DFT results

CH3C(CH2)(CH3)NH2 on Ru(0001)
functional: optB88-vdW//rev-vdW-DF2
remark: the same calculation in rev-vdW-DF2 missed its lab check
ΔE_form with CH4, NH3 and H2 gases as the energy reference: 1.52 eV

slab model of the orthorhombic Pca21 Hf0.5Zr0.5O2 (001) surface (free-standing, 4 cation layers), c as the polar axis, Hf layers alternating with Zr layers, 26 Å² surface cell with 2 H2O added to each side and 1 H⁺ removed from the positive side and placed on the negative side
functional: r2SCAN+rVV10
remark: not checked against measurements
surface energy (mean of both faces, relative to the crystal and free H2O at 0 K): -0.19 J/m^2
energy with respect to the bulk monoclinic (P21/c) phase and isolated H2O at 0 K: -40.5 meV per cation
E(parent bulk) − E(monoclinic P21/c bulk): 39.3 meV per cation

gas-phase dissociative ionization e⁻ + In(iPr)3 → In(iPr)2 + iPr⁺ + 2 e⁻
functional: ωB97M-V//ωB97X-D3(BJ)
remark: not checked against measurements
thermochemical threshold at 0 K: 9.47 eV

Ga-Zn-O in the amorphous phase (Ga:Zn at. ratio 1:5), Zn atom (neighbours O at 1.92, 1.97, 2.01 and 2.06 Å; nearest metal Zn at 2.76 Å; 4.6 Å from the defect) at an O vacancy (charge +1; the missing O was bonded to 1 Ga and 2 Zn; nearest metals Ga at 1.7 Å, Zn at 1.9 Å, Zn at 2.0 Å, Ga at 3.1 Å and Zn at 3.2 Å)
functional: r2SCAN
remark: not checked against measurements; a learned potential made the glass; the isotropic part lacks core polarization; this form is never the stable one in HSE06
isotropic ⁶⁷Zn hyperfine coupling constant: 7.7 MHz
zinc-67 principal hyperfine parameter A of smallest magnitude: 6.6 MHz
intermediate-magnitude principal component of the zinc-67 hyperfine interaction: 7.1 MHz
principal ⁶⁷Zn HFCC (largest in magnitude): 9.4 MHz

tantalum (Ta) (space group P42/mnm), Ru hopping between interstitial positions
functional: r2SCAN
m_Ru, lowest-energy state: 0.0 μ_B
ΔV_rel (ground state): 17.6 Å^3
shortest Ru-Ta distance in the lowest-energy state: 2.40 Å

amorphous oxide with a metal composition of In:Ga:Zn = 2:1:2, O atom (bonded to 2 In, 1 Ga and 1 Zn at 1.91 to 2.32 Å), pristine, quenched model 2
functional: LAK on r2SCAN geometries
remark: such values missed their lab check; a learned potential made the glass; the sign means little, as η is near 1
¹⁷O quadrupole coupling C_Q (eQV_zz/h): 2.54 MHz

CH2N adsorbed on Al/Ni-terminated NiAl(110)
functional: r2SCAN+rVV10//rev-vdW-DF2
remark: the same calculation in rev-vdW-DF2 missed its lab check
ΔE_form with CH4, NH3 and H2 gases as the energy reference: 1.32 eV

metal-insulator-metal stack (amorphous HfO2, TiN(001) electrodes, O excess of 5.2 atoms/nm²), N atom (bonded to 4 Ti at 1.98 to 2.07 Å; 2.2 Å from the defect's centre; in the electrode's outer plane) at a Ti vacancy (in the electrode's outer plane) in a stack
functional: LAK ΔSCF on r2SCAN geometries
remark: atoms' shifts narrowly missed their lab check; one small model of the interface; the stack has a lower, rebuilt form; atoms move off their sites
N 1s core-level shift relative to the same atom in the defect-free structure: -0.49 eV

gas-phase reaction HfCpCl3 + HOSiH2OSiH2OH → Hf(OSiH2OSiH2OH)CpCl2 + HCl, path: proton relay through the neighboring OH; second reactant: a molecular model of a pair of neighbouring silanols; surface modeled: silica
functional: transition-state theory with Eckart tunneling on ωB97M-V//ωB97X-D3(BJ)
remark: not checked against measurements; the direct proton transfer may be lower
log₁₀ reaction probability per collision (100 °C, high-pressure limit): -8.3
log₁₀ reaction probability per collision (200 °C, high-pressure limit): -8.3
log₁₀ reaction probability per collision (300 °C, high-pressure limit): -8.3
log₁₀ reaction probability per collision (400 °C, high-pressure limit): -8.2

amorphous InGaZnO4 generated with a cooling rate of 3 K/ps, O atom (bonded to 1 In, 1 Ga and 1 Zn; 3.17 Å from the defect) at interstitial H (charge +1; as a hydroxyl; nearest metals Zn at 2.4 Å, Zn at 2.5 Å, In at 2.6 Å, In at 2.8 Å and Ga at 3.3 Å)
functional: r2SCAN
remark: not checked against measurements; a learned potential made the glass; without the cell's charged background, about 0.2 eV higher per unit of positive charge; with the core hole its sign may differ
initial-state ΔBE(O 1s) vs. the O mean in the defect-free film: 0.35 eV
O 1s BE shift (initial state only, same atom, defective minus pristine): 0.02 eV

amorphous HfO2 film surface with an areal OH density of 6.7/nm², trichloro(cyclopentadienyl)hafnium adsorbed on a full inhibitor layer of bis(dimethylamino)dimethylsilane (bound by SiMe2(NMe2)2 + H* → SiC4H12N* + C2H7N; 1.7 per nm²), 1.19 nm² of surface per supercell
functional: r2SCAN+rVV10
remark: one patch of a glass that a learned potential made
shortest adsorbate–surface Cl–H distance (Cl of the adsorbate, H of the surface): 2.77 Å
h(Hf) of the precursor above the uppermost heavy atom of the unperturbed layer: 0.9 Å
total Bader charge of the adsorbed molecule: 0.00 e

bare TiN(100), bis(ethylcyclopentadienyl)ruthenium adsorbed on a full inhibitor layer of hexafluoroacetylacetone (enol) (bound by Hhfac → C5HO2F6* + ½ H2; 2.8 per nm²), 1.78 nm² cell, gas at 10 Pa
functional: transition-state theory on rev-vdW-DF2//r2SCAN+rVV10
remark: not checked against measurements; its electronic state is in doubt; with estimated vibrations
base-10 logarithm of the equilibrium fractional coverage of the intact adsorbate at 250 °C, without reactions: -10.3